DFT results

## Mg$_{4}$ZnGa (P4/mmm, No. 123), uniaxial [100] strain of +1.5%
SCAN+rVV10 results
near-Fermi-level density of states (DOS, window half-width ≈ 0.2 eV): 0.355 states/eV per atom

## Sc$_{3}$CoAg$_{2}$ (P4/mmm, No. 123)
vdW-DF-C09 results
near-Fermi-level density of states (DOS, window half-width ≈ 0.2 eV): 0.844 states/eV per atom
degree of spin polarisation around E$_{F}$: -0.24 %
largest local spin magnetic moment μ$_{spin}$: 0.529 μ_B

## Ru3As (Pm-3n)
LDA results
near-Fermi-level density of states (DOS, window half-width ≈ 0.2 eV): 1.673 states/eV per atom

## In$_{5}$N$_{4}$P (R3m, No. 160), uniaxial [11$\bar{2}$0] strain of +2%
r²SCAN results
near-Fermi-level density of states (DOS, window half-width ≈ 0.2 eV): 0.062 states/eV per atom
ΔE vs. the undeformed cell: 2.361 meV per atom
axial stress under uniaxial loading (tensile positive): 2.301 GPa

## Sc$_{2}$YSe (R3m, No. 160)
MS1 results
near-Fermi-level density of states (DOS, window half-width ≈ 0.2 eV): 0.860 states/eV per atom
average Fermi velocity: 1.982 10⁵ m/s

## Ti$_{2}$FeCo (P4/mmm, No. 123), lattice fixed to that of Ti$_{2}$FeIr
mBEEF results
remark: doubtful
near-Fermi-level density of states (DOS, window half-width ≈ 0.2 eV): 0.470 states/eV per atom
average Fermi velocity: 4.619 10⁵ m/s
degree of spin polarisation around E$_{F}$: 44.59 %
largest local spin magnetic moment μ$_{spin}$: 1.515 μ_B

## Hf$_{2}$Pb (I4/mcm, No. 140)
LDA results
remark: doubtful
near-Fermi-level density of states (DOS, window half-width ≈ 0.2 eV): 0.387 states/eV per atom

## Ti$_{2}$Co$_{3}$Al (P4/mmm, No. 123)
PBEsol+SOC results
near-Fermi-level density of states (DOS, window half-width ≈ 0.2 eV): 0.738 states/eV per atom
largest local spin magnetic moment μ$_{spin}$: 0.918 μ_B
max. abs. orbital moment on a single atom: 0.030 μ_B